DFT results

Task: estimate the RPBE result for Sc at the symmetric Σ5 (210)[001] tilt GB in Mo (bcc) (1.13 solute atoms per nm²) (remark: the same calculation in r2SCAN missed its lab check).
Answer: minimum segregation energy over all sites, relative to the most stable bulk Mo site (negative if bound) -0.55 eV